Computed values

compound & space group & system & theory & remark & result \\
\hline
scandium trialuminide & Pm-3m, #221 & Re(Sc) defect & RPBE & not checked against measurements & formation energy relative to the most stable Re site in the extreme Al-rich limit, where a native defect has zero formation energy 0.00 eV; formation energy relative to the most stable Re site in the extreme Sc-rich limit, where a native defect has zero formation energy 2.63 eV; formation energy relative to the most stable Re site, at the midpoint of the chemical potential range 1.15 eV \\
ruthenium aluminide & Pm-3m, #221 & Re(Ru) defect & RPBE & not checked against measurements; it's magnetic in only some functionals & formation energy relative to the most stable Re site in the extreme Ru-rich limit, where a native defect has zero formation energy 2.35 eV; formation energy relative to the most stable Re site in the extreme Al-rich limit, where a native defect has zero formation energy 0.27 eV; formation energy relative to the most stable Re site, at the midpoint of the chemical potential range 1.31 eV \\
cobalt disilicide & Fm-3m, #225 & Re(Si) defect & PBEsol & not checked against measurements & formation energy relative to the most stable Re site in the extreme Co-rich limit, where a native defect has zero formation energy 0.22 eV; formation energy relative to the most stable Re site in the extreme Si-rich limit, where a native defect has zero formation energy 0.65 eV; formation energy relative to the most stable Re site, at the midpoint of the chemical potential range 0.44 eV \\
cobalt monosilicide & P213, #198 & Re(Co) defect & RPBE & not checked against measurements; it's magnetic in only some functionals & formation energy relative to the most stable Re site in the extreme Co-rich limit, where a native defect has zero formation energy 0.39 eV; formation energy relative to the most stable Re site in the extreme Si-rich limit, where a native defect has zero formation energy 0.00 eV; formation energy relative to the most stable Re site, at the midpoint of the chemical potential range 0.00 eV \\